{"formula": "amorphous InGaZnO4", "case": "O atom (bonded to 2 Ga and 1 Zn; 2.82 Å from the defect) (the lower in shift of 2 such) at an O vacancy holding one H (charge -1; as H on metal; the missing O was bonded to 2 Ga and 1 Zn; nearest metals Ga at 1.6 Å, Zn at 1.6 Å, Ga at 1.9 Å, Zn at 3.6 Å and Ga at 3.8 Å)", "xc": "r²SCAN", "remark": "not checked against measurements; a learned potential made the glass; metals trap two of the electrons, and in HSE06 such forms are almost never as stable as charge +1; includes a lasting rearrangement of the glass; without the cell's charged background, about 0.2 eV higher per unit of positive charge; with the core hole its sign may differ", "initial-state O 1s core-level shift (CLS) from the mean O binding energy in the defect-free film [eV]": -0.19, "initial-state O 1s core-level shift (CLS) from the same atom's binding energy in the pristine structure [eV]": -0.23}